Computed values

amorphous SiO2 with a surface OH concentration of 4.1 × 10¹⁴ cm⁻², etch step (*O)Si(OH)3 + H2O(g) → *OH + Si(OH)4(g) (H2O breaking the last Si-O back bond; once the site has reacted with 2 H2O), at the Si that starts bonded to O at 1.62, O at 1.63, O at 1.63 and O at 1.63 Å, whose 1.63 Å bond breaks, 1.45 nm² cell
functional: rev-vdW-DF2//r²SCAN+rVV10
remark: r2SCAN+rVV10 missed its lab check on barriers; a higher saddle may lie on the way; one patch of a glass that a learned potential made; one site of one small amorphous model; the surface is metastable, as it has a lower form
activation barrier relative to the adsorbed reactants: 1.59 eV
ETS (relative to separated reactants): 0.94 eV
Ea,rev (from adsorbed products): 0.96 eV

clean Si(001)-2×1 with +3.0% in-plane biaxial strain, reaction SiH2Cl2(g) → SiH2Cl* + Cl* (dissociative adsorption; the two halves go to facing atoms of two dimer rows) at whichever two nearby dimer atoms give the lowest path (bare Si and bare Si), 2.51 nm² cell
functional: rev-vdW-DF2//r²SCAN+rVV10
remark: r2SCAN+rVV10 missed its lab check on barriers; a bare dimer is flat rather than buckled in some state; a barrierless path may exist; on this stretched face a flat dimer may be lower; the surface has already gained unpaired spins
activation barrier relative to the adsorbed state: 0.00 eV
max(Ej − Ei) over all states i and later states j of the reaction path: 0.02 eV

fully OH-covered 4H-SiC(0001) with one OH on each top Si site, reaction O-H* + RuO4 → O-RuO3(OH)*, 0.98 nm² cell
functional: r²SCAN+rVV10
remark: this method missed its lab check on barriers; a higher saddle may lie on the way; an electron probably moves on adsorption; on the hexagonally stacked one of this polytype's two terraces; the path was followed in a higher electronic state
activation energy from the adsorbed state: 1.43 eV

amorphous Al2O3 with 7.2×10¹⁴ OH/cm², reaction SiMe2(nOct)(NMe2) → SiMe2(nOct)* + NMe2* (SiMe2(nOct)(NMe2) = (dimethylamino)dimethyl(octyl)silane), 2.22 nm² cell
functional: ωB97M-V//r²SCAN+rVV10
remark: r2SCAN+rVV10 missed its lab check on barriers; a lower path may exist; crowded by its periodic images; one patch of a glass that a learned potential made; the slab has a lower form
activation energy from the adsorbed state: 2.39 eV

hydroxylated m-HfO2(-111) (2.3 terminal OH nm⁻², 2.3 bridging OH nm⁻²), reaction O-H* + Ti(OiPr)4 → O-Ti(OiPr)3* + iPrOH (first ligand exchange), 1.31 nm² cell
functional: rev-vdW-DF2//r²SCAN+rVV10
remark: r2SCAN+rVV10 missed its lab check on barriers
activation barrier relative to the adsorbed state: 0.71 eV
TS energy vs. separated reactants: -2.02 eV
Ea,rev (from adsorbed products): 0.10 eV

Ge(111):H (1 H per top Ge), etch step (*Ge)3GeF + H2O(g) → (*Ge)2GeF(OH) + *GeH (H2O breaking the Ge-Ge back bond), 1.25 nm² cell
functional: HSE06-D3(BJ)//r²SCAN+rVV10
remark: r2SCAN+rVV10 missed its lab check on barriers
activation barrier relative to the adsorbed reactants: 2.10 eV
ETS (relative to separated reactants): 1.80 eV
energy barrier for the reverse reaction: 1.11 eV

hydrogen-passivated silicon (110) surface outside the reaction site, reaction CH3* + H* → CH4(g) (recombinative desorption) at two bonded surface atoms (Ge-CH3 and Ge-H), 1.25 nm² cell
functional: r²SCAN+rVV10
remark: this method missed its lab check on barriers
energy barrier measured from the start of the path: 2.61 eV
Ea,rev (from adsorbed products): 1.66 eV

amorphous Ta2O5 with 4.7×10¹⁴ OH/cm², reaction Ru(acac)3 → Ru(acac)2* + acac* (Ru(acac)3 = tris(acetylacetonato)ruthenium), 1.27 nm² cell
functional: r²SCAN+rVV10
remark: this method missed its lab check on barriers; a lower path may exist; crowded by its periodic images; one patch of a glass that a learned potential made; other bonds change too; the saddle may be that of another motion; the slab has a lower form
activation energy from the adsorbed state: 2.51 eV
apparent activation energy relative to the separated reactants: 0.59 eV